Computed values

FeCo3Ni3 [I4mm] by EAM (force field) → G$_{Hill}$ 66.66 GPa, VRH Young's modulus 176.7 GPa, C11 290.0 GPa, C12 69.85 GPa, C13 147.8 GPa, C33 206.8 GPa
Na$_{2}$O$_{6}$SeZr [R$\bar{3}$], fixed Na$_{2}$ZrTeO$_{6}$ cell by DFT (PBEsol) (remark: doubtful) → G$_{Hill}$ 81.15 GPa, VRH Young's modulus 192.7 GPa, C44 84.67 GPa, isotropic Poisson ratio (VRH) 0.187, polycrystalline longitudinal sound velocity 7.008 km/s, polycrystalline shear wave velocity 4.348 km/s
CFeIrMgRu [Pmmm] by MACE-MPA-0 (machine-learned potential) (remark: not the ground state) → G$_{Hill}$ 99.81 GPa, VRH Young's modulus 255.5 GPa, isotropic Poisson ratio (VRH) 0.280, polycrystalline longitudinal sound velocity 5.687 km/s, polycrystalline shear wave velocity 3.144 km/s, θ$_{D}$ from elastic constants 447.3 K
CGaHfNb [P$\bar{6}$m2] by PET-OMat-S (machine-learned potential) → G$_{Hill}$ 100.7 GPa, VRH Young's modulus 247.5 GPa, C11 279.5 GPa, C12 84.97 GPa, C13 95.74 GPa, C33 259.9 GPa
AgBr3 [R-3m] by PET-OMat-S (machine-learned potential) → G$_{Hill}$ 3.41 GPa, VRH Young's modulus 9.74 GPa, C11 21.47 GPa, C12 13.88 GPa, C13 23.81 GPa, C33 85.23 GPa
Hg$_{8}$SeTe$_{7}$ [R3m] by Stillinger-Weber (force field) → G$_{Hill}$ 14.81 GPa, VRH Young's modulus 39.89 GPa, C11 65.12 GPa, C12 33.72 GPa, C13 31.23 GPa, C33 67.30 GPa
Al$_{2}$Ga$_{2}$N$_{7}$Sc$_{3}$ [R3m] by PET-OMAD-S (machine-learned potential) → G$_{Hill}$ 144.5 GPa, VRH Young's modulus 355.3 GPa, C11 435.3 GPa, C12 121.5 GPa, C13 93.73 GPa, C33 479.9 GPa
CuHgLiSnTe$_{4}$ [I$\bar{4}$] by SevenNet-0 (machine-learned potential) → G$_{Hill}$ 8.49 GPa, VRH Young's modulus 23.32 GPa, C11 41.33 GPa, C12 29.58 GPa, C13 26.64 GPa, C33 33.48 GPa
BiCuSr [P$\bar{6}$m2] by PET-MAD-S 1.6 (machine-learned potential) → G$_{Hill}$ 29.13 GPa, VRH Young's modulus 72.03 GPa, C11 100.4 GPa, C12 32.14 GPa, C13 20.41 GPa, C33 71.88 GPa
PSc$_{2}$Se [Pmmn] by PET-MAD-S 1.6 (machine-learned potential) → G$_{Hill}$ 54.82 GPa, VRH Young's modulus 134.5 GPa, isotropic Poisson ratio (VRH) 0.227, polycrystalline longitudinal sound velocity 6.058 km/s, polycrystalline shear wave velocity 3.602 km/s, θ$_{D}$ from elastic constants 440.1 K
Mg2AgGaTe3Se [Cm] by DFT (PBEsol) → G$_{Hill}$ 14.23 GPa, VRH Young's modulus 38.52 GPa, isotropic Poisson ratio (VRH) 0.354, polycrystalline longitudinal sound velocity 3.626 km/s, polycrystalline shear wave velocity 1.725 km/s
Au$_{7}$Mn [I4/mmm] by SevenNet-l3i5 (machine-learned potential) → G$_{Hill}$ 11.90 GPa, VRH Young's modulus 34.60 GPa, Γ-point frequency of the computational cell's topmost phonon branch 152.4 cm⁻¹, isotropic Poisson ratio (VRH) 0.454, polycrystalline longitudinal sound velocity 2.887 km/s, polycrystalline shear wave velocity 0.836 km/s
CoPd$_{2}$Pt$_{2}$ [I4/mmm] by SevenNet-l3i5 (machine-learned potential) → G$_{Hill}$ 67.46 GPa, VRH Young's modulus 182.9 GPa, C11 351.1 GPa, C12 132.1 GPa, C13 182.2 GPa, C33 227.6 GPa
Al$_{3}$Cu$_{4}$ [C2/m] by EAM (force field) → G$_{Hill}$ 54.41 GPa, VRH Young's modulus 145.4 GPa, isotropic Poisson ratio (VRH) 0.336, polycrystalline longitudinal sound velocity 5.959 km/s, polycrystalline shear wave velocity 2.962 km/s, θ$_{D}$ from elastic constants 422.8 K
AuLaO$_{3}$ [Ama2] by DFT (PBEsol) → G$_{Hill}$ 50.09 GPa, VRH Young's modulus 131.0 GPa, isotropic Poisson ratio (VRH) 0.308, polycrystalline longitudinal sound velocity 4.579 km/s, polycrystalline shear wave velocity 2.412 km/s
Li2Pb2Se3 [C2/m] by PET-MAD-S 1.6 (machine-learned potential) → G$_{Hill}$ 15.58 GPa, VRH Young's modulus 37.83 GPa, isotropic Poisson ratio (VRH) 0.214, polycrystalline longitudinal sound velocity 2.668 km/s, polycrystalline shear wave velocity 1.609 km/s, θ$_{D}$ from elastic constants 178.3 K